{"compound": "tetragonal Mg2RhIn", "space_group": "P4/mmm", "method": "DFT-r2SCAN", "color coordinate L*": 86, "CIELAB a*": 0.00, "b*": 9, "CIELAB chroma C*": 9}
{"compound": "monoclinic NaY2IrO6", "space_group": "P21/c", "method": "DFT-r2SCAN", "modulus of the Ir atomic spin moment with SO coupling [μ_B]": 0.74}
{"compound": "tetragonal Mg4In10Ga", "space_group": "I4/m", "method": "DFT-r2SCAN", "average Mg Bader charge [e]": 1.41, "average In Bader charge [e]": -0.53, "average Ga Bader charge [e]": -0.32}
{"compound": "monoclinic Fe4Ni5Pt", "space_group": "C2/m", "method": "DFT-r2SCAN", "DOS at the Fermi level [per eV per atom]": 0.60}